Computed values

Within DFT-HSE06, SrCaNI (space group R3m, #160) (at the lattice parameters of SrCaNBr) is found to have a calculated energy gap of 2.95 eV. GaAl4As2Bi3 (space group I-4m2, #119) was studied in PBE0, where its calculated energy gap equals 1.18 eV. AcAgOS (space group P4/nmm, #129) was studied in CAM-B3LYP, where its calculated energy gap equals 4.92 eV. SrGeP2O8 (space group C2/m) (+1% uniaxial strain along [010], other dimensions held) was studied in DFT-HSE06, where its calculated energy gap equals 6.33 eV. Within r2SCANh, Ca3ZnN2O (space group P4/mmm) is found to have a calculated energy gap of 1.45 eV. Within DFT-HSE06, CaWO4 (space group I41/a) is found to have a calculated energy gap of 5.71 eV. Within DFT-PBEsol, Y2ScSi6 (space group P6/mmm, #191) is found to have a calculated energy gap of 0.00 eV. InAl3P3As (space group Amm2, #38) was studied in DD-RSH-CAM, where its calculated energy gap equals 1.62 eV. Na2InAsIBr5 (space group P1, #1) was studied in r2SCANh, where its calculated energy gap equals 1.89 eV. VMo3 (space group Fm-3m, #225) (at the lattice parameters of NbMo3) was studied in DFT-r2SCAN, where its calculated energy gap equals 0.00 eV. Within DFT (LDA), Al2TeSe (space group R3m) is found to have a calculated energy gap of 0.83 eV. Within rev-vdW-DF2, Ru5Cu (space group P-6m2, #187) is found to have a calculated energy gap of 0.00 eV. TiAs2O6F2 (space group P-3m1) was studied in HSE06+D3, where its calculated energy gap equals 4.28 eV. InCdGaF6 (space group P312, #149) was studied in PBE0+SOC, where its calculated energy gap equals 4.41 eV. Measurements on CdIn2S4 (Fd-3m) find a band gap of 2.28 eV (300 K, indirect, absorption). Within N12, CdIn2S4 (space group P-42m, #111) is found to have a calculated energy gap of 1.69 eV. Within DFT-r2SCAN, BaLaIr2Ge6 (space group Amm2, #38) (at the lattice parameters of BaSrIr2Ge6) is found to have a calculated energy gap of 0.00 eV.